Computed values

r²SCAN gives Bi2MgSnO6 (space group R3) an electron effective mass for density of states calculations of 1.65 m0, a density of states effective mass of holes mdh of 8.58 m0, a smallest splitting between the lowest and next conduction bands near the conduction band minimum of 1.02 eV, a m*e along the lightest axis of 0.58 m0, a m*e along the heaviest axis of 0.90 m0 and a magnitude of the exchange splitting of the conduction band edge of 0.00 eV.